Computed values

pristine TiN(100), C atom (in CO; bonded to O, and to Ti of the surface) of the adsorbed product of the step Ru(dmbd)(CO)3 → Ru(dmbd)(CO)2* + CO* (dmbd = 2,3-dimethylbutadiene), coverage 0.86 per nm²
functional: r2SCAN on r2SCAN+rVV10 geometries
remark: the product may have lower forms
Bader charge of C (ground state): 0.92 e
Bader charge of C (with the core hole, counting its charge): 0.22 e
adsorbate's gain of Bader electrons with the core hole (which overstates the charge transfer): 1.11

amorphous SiO2 surface with Si-CH3 species at an areal density of 4.1 nm⁻², C atom (in a molecule with no bond to the surface; bonded to 3 H and C; one of 3 alike) of intact adsorbed GaEt3, coverage 0.69 per nm²
functional: r2SCAN on r2SCAN+rVV10 geometries
remark: one small patch, and a learned potential made the glass
Bader charge of C (ground state): 0.04 e
Bader charge of C (with the core hole, counting its charge): -1.11 e
adsorbate's gain of Bader electrons with the core hole (which overstates the charge transfer): 0.05
range of the initial-state C 1s shifts over the like atoms (highest less lowest): 0.10 eV

bare Si(100) slab with p(2×2) dimer buckling, C atom (bonded to 2 O, and to Si of the surface) of intact adsorbed CO2, coverage 0.85 per nm²
functional: r2SCAN on r2SCAN+rVV10 geometries
Bader charge of C (ground state): 1.05 e

bare Ta(110) slab, C atom (in C2H5O; bonded to 3 H and C) of reacted EtOH (split into C2H5O (on Ta) and H (on Ta)), coverage 0.81 per nm²
functional: r2SCAN on r2SCAN+rVV10 geometries
remark: other products may be lower
Bader charge of C (ground state): -0.04 e
Bader charge of C (with the core hole, counting its charge): -1.16 e
adsorbate's gain of Bader electrons with the core hole (which overstates the charge transfer): 0.32

bare Ru(0001), C atom (bonded to H and 2 C, and to Ru of the surface) of intact adsorbed acetylacetone (enol), coverage 0.99 per nm²
functional: r2SCAN on r2SCAN+rVV10 geometries
Bader charge of C (ground state): -0.11 e
Bader charge of C (with the core hole, counting its charge): -1.23 e
adsorbate's gain of Bader electrons with the core hole (which overstates the charge transfer): 0.81

amorphous InGaZnO4 surface at a coverage of 6.9 OH per nm², C atom (in C6H18HfN3; bonded to 3 H and N; C-N 1.47 Å) of the adsorbed product of the step O-H* + Hf(NMe2)4 → O-Hf(NMe2)3* + HNMe2, coverage 0.86 per nm²
functional: r2SCAN on r2SCAN+rVV10 geometries
remark: one small patch, and a learned potential made the glass; the surface is metastable, as it has a lower form; the product may have lower forms
Bader charge of C (ground state): 0.31 e
Bader charge of C (with the core hole, counting its charge): -0.78 e
adsorbate's gain of Bader electrons with the core hole (which overstates the charge transfer): 0.15

4H-SiC(0001) with each outermost Si capped by one OH, surface C atom (bonded to 4 Si; 2.3 Å below the surface's top heavy atom; one of 12 alike)
functional: r2SCAN on r2SCAN+rVV10 geometries
remark: an idealized termination
Bader charge of C (ground state): -2.76 e
Bader charge of C (with the core hole, counting its charge): -2.37 e

bare Cu(111) slab, C atom (bonded to 3 H and C) of intact adsorbed EtCOOH, coverage 1.14 per nm²
functional: r2SCAN on r2SCAN+rVV10 geometries
remark: the hole is probably overscreened in this small cell; a charge-transfer final state, so the main line may lie higher
Bader charge of C (with the core hole, counting its charge): -1.15 e
adsorbate's gain of Bader electrons with the core hole (which overstates the charge transfer): 0.49

hydroxylated w-ZnO(0001) with a bridging OH coverage of 5.6 nm⁻², C atom (in C2H5O3Zn; bonded to 3 H and C) of the adsorbed product of the step O-ZnEt* + O3 → O-Zn(OOOEt)* (earlier: ZnEt2 binds at O-H and loses Et as C2H6), coverage 0.92 per nm²
functional: r2SCAN on r2SCAN+rVV10 geometries
remark: the slab has an unscreened polarization field; the product may have lower forms
Bader charge of C (ground state): 0.02 e
Bader charge of C (with the core hole, counting its charge): -1.12 e
adsorbate's gain of Bader electrons with the core hole (which overstates the charge transfer): 0.11

pristine (010) facet of Pnma NiSi (smallest lattice constant b), C atom (in C2H5; bonded to 3 H and C) of reacted AlEt3 (split into C4H10Al (on Ni) and C2H5 (on Si)), coverage 0.89 per nm²
functional: r2SCAN on r2SCAN+rVV10 geometries
remark: the thin slab distorts; the surface is metastable, as it has a lower form; other products may be lower
Bader charge of C (ground state): -0.03 e
Bader charge of C (with the core hole, counting its charge): -1.13 e
adsorbate's gain of Bader electrons with the core hole (which overstates the charge transfer): 0.43

bare Mo(110) slab, C atom (in C8H13Pt; bonded to H, 2 C and Pt, and to Mo of the surface) of the adsorbed product of the step Pt(MeCp)Me3 → Pt(MeCp)Me2* + Me*, coverage 0.89 per nm²
functional: r2SCAN on r2SCAN+rVV10 geometries
remark: the product may have lower forms
Bader charge of C (ground state): -0.28 e
Bader charge of C (with the core hole, counting its charge): -1.04 e
adsorbate's gain of Bader electrons with the core hole (which overstates the charge transfer): 0.85

clean β-Si3N4(0001) surface, C atom (in C5H7O2; bonded to H and 2 C, and to Si of the surface) of reacted acetylacetone (enol) (split into C5H7O2 (on N and Si) and H (on N)), coverage 0.67 per nm²
functional: r2SCAN on r2SCAN+rVV10 geometries
remark: the surface is metastable, as it has a lower form; other products may be lower
Bader charge of C (ground state): -0.69 e
Bader charge of C (with the core hole, counting its charge): -1.25 e
adsorbate's gain of Bader electrons with the core hole (which overstates the charge transfer): 0.45

gaseous tris(acetylacetonato)indium (In(acac)3), C atom (bonded to O and 2 C; one of 6 alike), isolated molecule
functional: r2SCAN on r2SCAN+rVV10 geometries
Bader charge of C (ground state): 0.77 e
Bader charge of C (with the core hole, counting its charge): -0.35 e

clean m-HfO2(-111), C atom (bonded to 3 H and C; one of 4 alike) of intact adsorbed Hf(NEtMe)4, coverage 0.76 per nm²
functional: r2SCAN on r2SCAN+rVV10 geometries
Bader charge of C (ground state): 0.00 e
Bader charge of C (with the core hole, counting its charge): -1.09 e
adsorbate's gain of Bader electrons with the core hole (which overstates the charge transfer): 0.15
range of the initial-state C 1s shifts over the like atoms (highest less lowest): 0.25 eV

bare Co(0001) slab, C atom (in C5H5Mg; bonded to H, 2 C and Mg; one of 5 alike) of reacted MgCp2 (split into C5H5Mg (on Co) and C5H5 (on Co)), coverage 1.19 per nm²
functional: r2SCAN on r2SCAN+rVV10 geometries
remark: other products may be lower
Bader charge of C (ground state): -0.15 e

gaseous ethylbenzene (PhEt), C atom (bonded to 3 H and C), isolated molecule
functional: r2SCAN on r2SCAN+rVV10 geometries
Bader charge of C (ground state): 0.06 e
Bader charge of C (with the core hole, counting its charge): -1.10 e